Simulation summary

| compound | symmetry | case | method | remark | result |
|---|---|---|---|---|---|
| orthorhombic La$_3$AgAu | Cmcm | - | PBEsol | - | density of states within about 0.4 eV of the Fermi level 1.074 states/eV per atom; shear modulus (Hill average) 20.19 GPa; Young's modulus (Hill average) 52.97 GPa; highest zone-centre vibration of the computed cell 125.4 cm⁻¹; energy of mixing from La3Au2 and La3Ag2 in the I4/mmm structure -0.316 meV/atom; Poisson's ratio (Hill average) 0.312 |
| orthorhombic Au$_6$CuAl$_2$ | Fmmm | (001) surface plane, 18.6 Å thick film | vdW-DF2 | doubtful: it includes the strain energy of another functional's geometry | surface energy 0.60 J/m2 |
| monoclinic ZrTiN | C2/m | (010) surface plane, 7.9 Å thick film | r²SCAN | - | surface energy 2.29 J/m2 |
| orthorhombic Pt$_3$ZnPb$_2$ | Cmcm | - | optB88-vdW | doubtful: it includes the strain energy of another functional's geometry | formation energy -0.19 eV/atom |
| WIr | - | (110) film, about 8 Å thick ({100} on the underlying cubic axes), with Pt for the outermost Ir | WC | - | work function 4.83 eV |
| tetragonal TaMn$_4$Al$_3$ | P4/mmm | (110) surface plane, 10.6 Å thick film | PBEsol | - | calculated band gap 0.00 eV |
| trigonal TaSi$_2$ (tantalum disilicide) | P3$_2$12 | Pd$_{\mathrm{Si}}$, 1 out of 18 | SevenNet-0 (machine-learned potential) | - | substitution energy 0.64 eV |
| orthorhombic Nb$_2$Mo$_3$Si$_{10}$ | Fmmm | (010) surface plane, 8.0 Å thick film | r²SCAN | - | mean distance to the nearest neighbour 2.510 Å; distance between the film's outermost nuclei 6.285 Å; shortest distance between two atoms 2.494 Å |
| Sc6PtSn2 | P31m | neutral Sc vacancy (14-fold site), 27-atom cell | r²SCAN | - | mean outward shift of the defect site's first shell of neighbours -0.225 Å; largest shift of a host atom 0.438 Å |
| cubic Np$_3$Se$_4$ | I$\bar{4}$3d | P$_{\mathrm{Se}}$, doped with 6.25% phosphorus | PBEsol | - | density of states within about 0.4 eV of the Fermi level 2.540 states/eV per atom; spin polarisation near the Fermi level 95.98 %; net spin moment of the cell 50.96 μB; largest spin moment on one atom 3.734 μB |
| LaScHfPt2 | I-4m2 | - | vdW-DF3-opt1 | - | density of states within about 0.4 eV of the Fermi level 0.823 states/eV per atom |
| trigonal In$_2$Ga$_2$SSe$_3$ | P3m1 | Cl$_{\mathrm{Se}}$ (site 4 of 6), doped with 4.17% chlorine | HSE06+D3(BJ) | - | calculated widest gap near the Fermi level 0.891 eV; calculated gap between filled and empty levels 0.000 eV |